First-principles data

crystal & symmetry & case & functional & remark & result \\
\hline
ordered AlP$_{0.5}$As$_{0.5}$ & P-4m2 & +2.4% biaxial strain in the (001) plane & GFN1-xTB (tight binding) & - & V/N 21.9 Å^3/atom \\
ErS & Fm-3m & - & revPBE & not the ground state & DOS within ~0.2 eV of E$_{F}$ 3.681 states/eV per atom; mean Fermi speed 0.561 10⁵ m/s; spin polarisation in the vicinity of the Fermi level -93.52 %; highest spin moment of any atom 2.364 μB \\
O$_{3}$SrTi & P4mm & on the lattice of BaTiO3 & DFT-PBE & - & mean nearest-neighbour (NN) spacing 2.061 angstrom; Sr-site bond length averaged over the 12 nearest neighbours 2.890 angstrom \\
Dy2CrSbO7 & Imma & - & PBE+U & - & lattice parameter a 7.250 angstrom; b lattice parameter 7.333 angstrom; c lattice constant 10.26 angstrom \\
CdZnTe2 & P-4m2 & - & DFT-PBEsol & without LO-TO splitting & top zone-centre optical mode 172 cm^-1 \\
LiMnS$_{2}$ & C2/m & - & DFT-r2SCAN & not the ground state & DOS within ~0.4 eV of E$_{F}$ 0.279 states/eV per atom; highest spin moment of any atom 3.760 μB \\
InTe & - & freestanding sheet & DFT-PBE & - & theoretical bandgap energy 1.40 eV \\
GeSSe & - & freestanding sheet & DFT (LDA) & doubtful & E$_{vac}$ − E$_{VBM}$ 6.02 eV \\